Calculated properties

1. CdHgSe2 [P3m1], +2.4% uniaxial strain along [1-100], other dimensions held: optB88-vdW E<sub>strain</sub> 3.269 meV/atom, axial stress under uniaxial loading (tensile positive) 1.410 GPa
2. Sn<sub>4</sub>SiC<sub>3</sub> [P3m1]: MACE-MPA-0 (machine-learned potential) average volume per atom 18.1 Å³ per atom
3. AgInAu<sub>4</sub> [R3]: PET-OMAD-S (machine-learned potential) minimum optical phonon frequency ω<sub>min</sub> at the Γ point (imaginary modes negative) 55.78 cm-1
4. ordered Ni<sub>3</sub>Ge<sub>0.5</sub>Si<sub>0.5</sub> [P4/mmm]: PET-OMAD-S (machine-learned potential) average volume per atom 10.6 Å³ per atom
5. Pd5NiGe3 [Amm2]: PBE (remark: doubtful: it includes the strain energy of another functional's geometry) E<sub>form</sub> -0.41 eV per atom
6. Co<sub>6</sub>HfGe<sub>6</sub> [P6/mmm], under uniaxial strain of -2% in the [11-20] direction: PET-OMat-S (machine-learned potential) E<sub>strain</sub> 4.153 meV/atom, axial stress under uniaxial loading (tensile positive) -5.183 GPa
7. calcite-type MnCO3: PBE0 (remark: not the ground state) theoretical band gap 5.64 eV
8. Cu3N [Pm-3m], -3.6% uniaxial strain along [001]: PBE theoretical band gap 0.00 eV [lab value: unstrained Cu3N (Pm-3m): band gap = 1.75 eV]
9. M'-LuTaO4 [P2/c], +1% uniaxial strain along [010]: r2SCAN m<sub>h</sub>* (harmonic average over directions) 1.799 m0, E<sub>strain</sub> 0.359 meV/atom, axial stress under uniaxial loading (tensile positive) 0.865 GPa
10. NbN [P6<sub>3</sub>mc]: PBEsol DOS within ~0.2 eV of E<sub>F</sub> 0.291 states/eV per atom, Fermi-surface average of v<sub>F</sub> 3.267 10⁵ m/s
11. Co<sub>2</sub>RhTa [P4/mmm]: PBE elastic modulus C<sub>13</sub> 182.5 GPa, elastic modulus C<sub>33</sub> 368.5 GPa, elastic modulus C<sub>44</sub> 178.0 GPa
12. Nb<sub>2</sub>CN [R-3m], -1% biaxial strain parallel to (10-10): PBE DOS within ~0.2 eV of E<sub>F</sub> 0.315 states/eV per atom, Fermi-surface average of v<sub>F</sub> 7.404 10⁵ m/s
13. WHfO<sub>5</sub> [Pmn2<sub>1</sub>], under uniaxial strain of -0.5% in the [001] direction: r2SCAN average volume per atom 14.2 Å³ per atom
14. Na2H4NiSe2O10 [P-1], -1% biaxial strain in the (100) plane: MACE-MPA-0 (machine-learned potential) average volume per atom 11.2 Å³ per atom
15. BiGaInBr [P6<sub>3</sub>mc]: vdW-DF-cx E<sub>form</sub> -0.28 eV per atom
16. Mo<sub>4</sub>W<sub>3</sub> [R3m]: r2SCAN DOS within ~0.2 eV of E<sub>F</sub> 0.495 states/eV per atom
17. B2 RuTa [Pm-3m]: PBEsol (remark: without LO-TO splitting) maximum zone-center phonon frequency (no LO-TO splitting) 145 cm-1
18. Mn3TeO6 [R-3], +2% biaxial strain in the (0001) plane: mBJ (remark: not the ground state) magnetic moment per atom 1.50 μ_B/atom
19. Nb<sub>2</sub>W [Fmmm]: SevenNet-0 (machine-learned potential) (remark: without LO-TO splitting) maximum zone-center phonon frequency (no LO-TO splitting) 203 cm-1
20. WTaC<sub>2</sub> [P4/mmm]: r2SCAN average volume per atom 10.8 Å³ per atom
21. Cd4Mg3SeTe6 [R3m]: PET-MAD-S 1.6 (machine-learned potential) G<sub>H</sub> 12.32 GPa, aggregate Young's modulus Y (VRH) 33.34 GPa, elastic modulus C<sub>11</sub> 58.24 GPa, elastic modulus C<sub>12</sub> 29.14 GPa, elastic modulus C<sub>13</sub> 25.69 GPa, elastic modulus C<sub>33</sub> 62.22 GPa
22. NiPtGe [Pmn2<sub>1</sub>]: PET-OMat-S (machine-learned potential) average volume per atom 14.4 Å³ per atom
23. Fe<sub>2</sub>KCs<sub>2</sub>O<sub>4</sub> [Cc]: PBE+U average volume per atom 19.2 Å³ per atom
24. Al<sub>2</sub>NP [P3m1]: LDA minimum optical phonon frequency ω<sub>min</sub> at the Γ point (imaginary modes negative) 149.9 cm-1
25. WTa<sub>3</sub>C<sub>4</sub> [P-1], C2/m configuration, 42% heteroatomic pairs: PBEsol DOS within ~0.4 eV of E<sub>F</sub> 0.322 states/eV per atom
26. vacancy-ordered double perovskite HfCs<sub>2</sub>I<sub>6</sub>, +1% biaxial strain parallel to (110): r2SCAN (remark: without LO-TO splitting) maximum zone-center phonon frequency (no LO-TO splitting) 150 cm-1
27. ordered In<sub>0.5</sub>Ga<sub>0.5</sub>P<sub>0.5</sub>Sb<sub>0.5</sub> [P3m1], +4.5% [1-100]/[11-20] shear strain: r2SCAN+D4 DOS within ~0.2 eV of E<sub>F</sub> 0.136 states/eV per atom
28. Ta<sub>2</sub>ScYO<sub>8</sub> [Cm]: HSE06 theoretical band gap 5.27 eV
29. ordered Pt<sub>2</sub>Ge<sub>1.5</sub>Si<sub>1.5</sub> [P-6m2]: PET-OMAD-S (machine-learned potential) average volume per atom 16.7 Å³ per atom
30. ordered Sr<sub>0.5</sub>Ca<sub>0.5</sub>TiO<sub>3</sub> [P4mm], +3.6% biaxial (001) strain at constant perpendicular cell length: rigid-ion Morse (force field) (remark: doubtful) E<sub>strain</sub> 33.14 meV/atom, avg. in-plane stress (+ = tension) 11.38 GPa
31. BiLiI<sub>4</sub> [Imma], +1% biaxial (001) strain at constant perpendicular cell length: PBE electron band mass 0.41 m0
32. Sc2InN3 [I4/mmm]: PBE theoretical direct band gap 0.594 eV